Simulation summary

With HSEsol, we obtain for the Sb_{Sn}-Al_{Sn} complex in rutile tin dioxide [No. 136] (minimum-energy configuration at every charge state) (remark: not checked against measurements) a lowest principal value of the force dipole tensor at defect charge q = 0 (positive when it dilates the crystal) of -19.2 eV, a median of the three elastic dipole tensor eigenvalues for the defect with charge 0 (positive when the crystal tends to expand) of -14.9 eV and an elastic dipole tensor, max. principal value (q = 0, > 0 for expansion) of -11.3 eV.
Calculations on an ordered monolayer of the thiol C4H10S (R-SH → RS* + ½ H2, R = butyl) on bare (001) facet of the β polymorph of Mo₂N (3.69 × 10¹⁴ molecules/cm², 2 per cell) with rev-vdW-DF2 (remark: this kind of calculation missed its lab check; r2SCAN+rVV10's magnetism here may be an artefact; such changes were mostly too negative) yield a coating-induced work function change of -1.39 eV.